Computed values

1. gaseous SiMe2(OMe), name: methoxodimethylsilicon: ωB97M-V//ωB97X-D3(BJ) Si 3p character of the vertically ionized orbital 53 %, Si 3s character of the vertically ionized orbital 15 %, O 2p character of the vertically ionized orbital 10 %, C 2p character of the vertically ionized orbital 8 %, H 1s character of the vertically ionized orbital 8 %, fraction of the orbital vacated by vertical ionization not spanned by the occupied free-atom shells 5 %
2. amorphous In-Ga oxide (In:Ga = 3:1), O atom (bonded to 3 Ga; 2.85 Å from the defect) at an O vacancy (charge 0; the missing O was bonded to 1 In and 2 Ga; nearest metals Ga at 2.0 Å, In at 2.0 Å, Ga at 2.7 Å, Ga at 3.2 Å and In at 3.5 Å): DFT-r2SCAN (remark: not checked against measurements; a learned potential made the glass; with the core hole its sign may differ) O 1s BE shift (initial state only) vs. mean O BE of the defect-free film -0.10 eV, defect-induced initial-state shift in the O 1s binding energy of the same atom -0.14 eV
3. non-crystalline ZrSiO4, reaction Si-O + H2O → Si-OH + H-O of one molecule with one Si-O bond, for cleavage of one typical Si–O bond of length 1.67 Å, Si center bound to 4 O, departing O bound to 1 Si and 2 Zr, angles at O of 126° and 129° to the bond: r²SCAN+rVV10 (remark: this method missed its lab check on reaction energies; a learned potential made the glass; other bonds change too; the search is unsure in glasses with a metal; the attacked bond doesn't fully break) ΔrE relative to the infinitely separated molecule and glass, negative if exoergic 0.03 eV
4. dissociative electron attachment to gas-phase Mo(CO)(NH3) producing Mo(CO)⁻ and NH3: r²SCAN-D4//ωB97X-D3(BJ) (remark: not checked against measurements; a ground state's spin is unsure) thermodynamic threshold energy at 0 K 0.39 eV
5. H-covered (0001) surface of AlN, reaction GaCH3(g) → GaCH3* (adsorption of a growth species), 3/4 ML H, 1.00 nm² supercell: r²SCAN+rVV10 (remark: not checked against measurements) energy change on adsorption ΔE -2.94 eV
6. bare Ru(0001) surface, (1-ethyl-1,4-cyclohexadiene)(ethylbenzene)ruthenium adsorbed on a full inhibitor layer of butanal (bound by butanal → C4H7O* + ½ H2; 3.8 per nm²), less one molecule per cell,, slab cell with a surface area of 1.57 nm²: transition-state theory on optB88-vdW//r²SCAN+rVV10 (remark: not checked against measurements; with estimated vibrations) Arrhenius E_des for intact molecular desorption at 250 °C 0.99 eV, log10 k_des (k_des in s⁻¹) for desorption of the intact molecule at 150 °C 7.3, log10 k_des (k_des in s⁻¹) for desorption of the intact molecule at 250 °C 9.6, log10 k_des (k_des in s⁻¹) for desorption of the intact molecule at 350 °C 11.1
7. beta-Si3N4 (P63/m), P on Si's site, net spin 0 μB at charge +1 and 1 μB at charge 0: HISS (remark: one charge is never the lowest (negative U)) configuration-coordinate difference ΔQ between the q = +1 and q = 0 equilibrium geometries 1.99 amu^½ Å, maximum atomic displacement between charge states +1 and 0 0.24 angstrom
8. gaseous InH3(NCMe), name: (acetonitrile)trihydridoindium: r²SCAN-D4//ωB97X-D3(BJ) (remark: not checked against measurements) vertical ionization potential 9.08 eV, adiabatic IP (cation fragments into a weakly bound complex) 8.26 eV, electron affinity (adiabatic, anion in loosely held pieces) 0.55 eV, vertical detachment energy of the anion (weakly bound fragments) 1.74 eV